Computed values

At the detailed balance with unit sticking on optB88-vdW//rev-vdW-DF2 level, CHCCHCCCHCHO on the (101̄1) surface of ruthenium (remark: the same calculation in rev-vdW-DF2 missed its lab check on binding energies) shows a lg(k_des/s⁻¹) at T = 200 °C of -55.0, a lg(k_des/s⁻¹) at T = 300 °C of -41.6 and a lg(k_des/s⁻¹) at T = 400 °C of -32.3.
At the detailed balance with unit sticking on optB88-vdW//rev-vdW-DF2 level, SiBr(CH₃)₃ on the (110) surface of molybdenum (remark: the same calculation in rev-vdW-DF2 missed its lab check on binding energies) shows a lg(k_des/s⁻¹) at T = 200 °C of 7.2, a lg(k_des/s⁻¹) at T = 300 °C of 8.7 and a lg(k_des/s⁻¹) at T = 400 °C of 9.7.
According to detailed balance with unit sticking on RPBE//rev-vdW-DF2, CpH adsorbed on Si-terminated IrSi(011) (axes b < a < c) (remark: the same calculation in rev-vdW-DF2 missed its lab check on binding energies) has a lg(k_des/s⁻¹) at T = 200 °C of 12.1, a lg(k_des/s⁻¹) at T = 300 °C of 13.2 and a lg(k_des/s⁻¹) at T = 400 °C of 14.0.
At the detailed balance with unit sticking on optB88-vdW//rev-vdW-DF2 level, CoI2 adsorbed on Al/Co-terminated CoAl(110) (remark: the same calculation in rev-vdW-DF2 missed its lab check on binding energies) shows a lg(k_des/s⁻¹) at T = 200 °C of -22.6, a lg(k_des/s⁻¹) at T = 300 °C of -15.6 and a lg(k_des/s⁻¹) at T = 400 °C of -10.7.
At the detailed balance with unit sticking on rev-vdW-DF2 level, MeCpH adsorbed on Al/Sc-terminated Al3Sc(111) (MeCpH: 1-methylcyclopentadiene) (remark: this method missed its lab check on binding energies) shows a lg(k_des/s⁻¹) at T = 200 °C of 5.2, a lg(k_des/s⁻¹) at T = 300 °C of 7.4 and a lg(k_des/s⁻¹) at T = 400 °C of 8.9.
At the detailed balance with unit sticking on RPBE//rev-vdW-DF2 level, MoOBr4 adsorbed on Mo/N-terminated β-Mo2N(001) (remark: the same calculation in rev-vdW-DF2 missed its lab check on binding energies) shows a lg(k_des/s⁻¹) at T = 200 °C of -27.7, a lg(k_des/s⁻¹) at T = 300 °C of -19.7 and a lg(k_des/s⁻¹) at T = 400 °C of -14.1.
At the detailed balance with unit sticking on rev-vdW-DF2 level, CH₃C(CH₃)C(CH₃)CH₃/RuSi(110) (CsCl-type, Ru/Si-terminated) (remark: this method missed its lab check on binding energies) shows a lg(k_des/s⁻¹) at T = 200 °C of 11.4, a lg(k_des/s⁻¹) at T = 300 °C of 12.7 and a lg(k_des/s⁻¹) at T = 400 °C of 13.5.
According to detailed balance with unit sticking on r2SCAN+rVV10//rev-vdW-DF2, SiBr3I adsorbed on Si-terminated Mo3Si(110) (remark: the same calculation in rev-vdW-DF2 missed its lab check on binding energies) has a lg(k_des/s⁻¹) at T = 200 °C of 8.4, a lg(k_des/s⁻¹) at T = 300 °C of 9.8 and a lg(k_des/s⁻¹) at T = 400 °C of 10.8.
At the detailed balance with unit sticking on optB88-vdW//rev-vdW-DF2 level, Al(N(CH3)2)2(iPr-amd) adsorbed on Al/Ni-terminated NiAl(110) (iPr-amd: N,N'-diisopropylacetamidinate) (remark: the same calculation in rev-vdW-DF2 missed its lab check on binding energies) shows a lg(k_des/s⁻¹) at T = 200 °C of 0.6, a lg(k_des/s⁻¹) at T = 300 °C of 4.4 and a lg(k_des/s⁻¹) at T = 400 °C of 7.0.
At the detailed balance with unit sticking on optB88-vdW//rev-vdW-DF2 level, Ni(EtCp)2 adsorbed on Ni/Si-terminated NiSi(111) (remark: the same calculation in rev-vdW-DF2 missed its lab check on binding energies) shows a lg(k_des/s⁻¹) at T = 200 °C of -2.4, a lg(k_des/s⁻¹) at T = 300 °C of 1.6 and a lg(k_des/s⁻¹) at T = 400 °C of 4.3.
According to detailed balance with unit sticking on optB88-vdW//rev-vdW-DF2, Al(C2H5)Cl2 adsorbed on Al-terminated γ-TiAl(110) (remark: the same calculation in rev-vdW-DF2 missed its lab check on binding energies) has a lg(k_des/s⁻¹) at T = 200 °C of -1.2, a lg(k_des/s⁻¹) at T = 300 °C of 2.0 and a lg(k_des/s⁻¹) at T = 400 °C of 4.2.
At the detailed balance with unit sticking on rev-vdW-DF2 level, PF₃ on Si-terminated hexagonal MoSi₂(101̄1) (remark: this method missed its lab check on binding energies) shows a lg(k_des/s⁻¹) at T = 200 °C of 6.4, a lg(k_des/s⁻¹) at T = 300 °C of 8.2 and a lg(k_des/s⁻¹) at T = 400 °C of 9.4.
At the detailed balance with unit sticking on rev-vdW-DF2 level, CpH adsorbed on Co/Si-terminated CoSi(100) (remark: this method missed its lab check on binding energies) shows a lg(k_des/s⁻¹) at T = 200 °C of 2.5, a lg(k_des/s⁻¹) at T = 300 °C of 5.3 and a lg(k_des/s⁻¹) at T = 400 °C of 7.2.
According to detailed balance with unit sticking on optB88-vdW//rev-vdW-DF2, SiH₂Br₂ bound to the Si-terminated (210) face of HfSi (unit cell with b < c < a) (remark: the same calculation in rev-vdW-DF2 missed its lab check on binding energies; some starts fell apart, so it may be short-lived) has a lg(k_des/s⁻¹) at T = 200 °C of -4.0, a lg(k_des/s⁻¹) at T = 300 °C of -0.4 and a lg(k_des/s⁻¹) at T = 400 °C of 2.1.
At the detailed balance with unit sticking on RPBE//rev-vdW-DF2 level, AlHF₂ on the (110) surface of tungsten (remark: the same calculation in rev-vdW-DF2 missed its lab check on binding energies) shows a lg(k_des/s⁻¹) at T = 200 °C of -3.2, a lg(k_des/s⁻¹) at T = 300 °C of 0.2 and a lg(k_des/s⁻¹) at T = 400 °C of 2.6.
At the detailed balance with unit sticking on RPBE//rev-vdW-DF2 level, NbF₄ on Si-terminated NbSi₂(101̄2) (remark: the same calculation in rev-vdW-DF2 missed its lab check on binding energies; some starts fell apart, so it may be short-lived) shows a lg(k_des/s⁻¹) at T = 200 °C of 4.9, a lg(k_des/s⁻¹) at T = 300 °C of 7.0 and a lg(k_des/s⁻¹) at T = 400 °C of 8.5.
According to detailed balance with unit sticking on r2SCAN+rVV10//rev-vdW-DF2, the Si-terminated C49-TiSi₂(021) slab (cell edges a < c < b) with adsorbed TiF₃ (remark: the same calculation in rev-vdW-DF2 missed its lab check on binding energies; the surface itself rearranges) has a lg(k_des/s⁻¹) at T = 200 °C of -8.4, a lg(k_des/s⁻¹) at T = 300 °C of -3.8 and a lg(k_des/s⁻¹) at T = 400 °C of -0.6.
According to detailed balance with unit sticking on rev-vdW-DF2, AlH(CH₃)F on Al-terminated RuAl(100) (remark: this method missed its lab check on binding energies) has a lg(k_des/s⁻¹) at T = 200 °C of -5.9, a lg(k_des/s⁻¹) at T = 300 °C of -1.7 and a lg(k_des/s⁻¹) at T = 400 °C of 1.2.
At the detailed balance with unit sticking on r2SCAN+rVV10//rev-vdW-DF2 level, RhF₄ on the (111) surface of rhodium (remark: the same calculation in rev-vdW-DF2 missed its lab check on binding energies; the slab's lower magnetic state isn't used) shows a lg(k_des/s⁻¹) at T = 200 °C of -30.4, a lg(k_des/s⁻¹) at T = 300 °C of -22.1 and a lg(k_des/s⁻¹) at T = 400 °C of -16.3.
At the detailed balance with unit sticking on rev-vdW-DF2 level, (CH₃)₂NNH₂ on the (111) surface of iridium (remark: this method missed its lab check on binding energies) shows a lg(k_des/s⁻¹) at T = 200 °C of -0.4, a lg(k_des/s⁻¹) at T = 300 °C of 2.8 and a lg(k_des/s⁻¹) at T = 400 °C of 5.0.
At the detailed balance with unit sticking on rev-vdW-DF2 level, Cu(iPr-amd) adsorbed on Al-terminated θ-CuAl2(001) (iPr-amd: N,N'-diisopropylacetamidinate) (remark: this method missed its lab check on binding energies) shows a lg(k_des/s⁻¹) at T = 200 °C of -25.0, a lg(k_des/s⁻¹) at T = 300 °C of -17.2 and a lg(k_des/s⁻¹) at T = 400 °C of -11.7.
According to detailed balance with unit sticking on rev-vdW-DF2, C2H6 adsorbed on N/Ti-terminated TiN(100) (remark: this method missed its lab check on binding energies) has a lg(k_des/s⁻¹) at T = 200 °C of 12.0, a lg(k_des/s⁻¹) at T = 300 °C of 12.3 and a lg(k_des/s⁻¹) at T = 400 °C of 12.5.
At the detailed balance with unit sticking on optB88-vdW//rev-vdW-DF2 level, CH₃CH(CH₃)OH on the (0001) surface of cobalt (remark: the same calculation in rev-vdW-DF2 missed its lab check on binding energies) shows a lg(k_des/s⁻¹) at T = 200 °C of 8.8, a lg(k_des/s⁻¹) at T = 300 °C of 10.1 and a lg(k_des/s⁻¹) at T = 400 °C of 10.9.
According to detailed balance with unit sticking on RPBE//rev-vdW-DF2, Al(CH3O)I2 adsorbed on Al-terminated Al3Ta(110) (remark: the same calculation in rev-vdW-DF2 missed its lab check on binding energies) has a lg(k_des/s⁻¹) at T = 200 °C of -1.4, a lg(k_des/s⁻¹) at T = 300 °C of 2.0 and a lg(k_des/s⁻¹) at T = 400 °C of 4.4.